DFT results

[rev-vdW-DF2] antiperovskite InNNi3, substitutional Al on the In site, 1 in 8: density of electronic states g(E) within roughly 0.4 eV on either side of the Fermi level = 0.442 states/eV per atom
[GAM] Ta3B2 (P4/mbm), Ca substituting for Ta (12-fold site), 1 in 18 (remark: doubtful: it includes the strain energy of another functional's geometry): substitution energy E_sub = 5.74 eV
[PBEsol] B4Mn2Mo (#71), neutral B-on-Mn antisite, 35-atom cell: density of electronic states g(E) within roughly 0.4 eV on either side of the Fermi level = 0.431 states/eV per atom, spin polarisation of the electronic states near the Fermi level = -19.70 %, net spin magnetisation per cell = 12.41 μB, maximum site-projected spin moment = 1.679 μB
[LDA] alpha-Ga2O3(11-20) surface (#167), 10.0 Å film: electron affinity χ = 5.85 eV; vs experiment: Ga2O3 (C2/m): electron affinity 4 eV
[BLYP] CoCu3Ni, (11-20)-oriented film, about 7 Å thick: density of electronic states g(E) within roughly 0.2 eV on either side of the Fermi level = 0.819 states/eV per atom, spin polarisation of the electronic states near the Fermi level = -54.43 %, maximum site-projected spin moment = 1.770 μB
[r²SCAN] Ag5Au6Ge (#71): lattice parameter along the a axis = 4.138 Å, cell length b = 8.168 Å, c-axis length = 12.38 Å
[r²SCAN] In5LaRu (#123): density of electronic states g(E) within roughly 0.4 eV on either side of the Fermi level = 0.410 states/eV per atom
[r²SCAN+SOC] TiCo5 (Cmmm) (remark: doubtful): calculated band-gap energy = 0.00 eV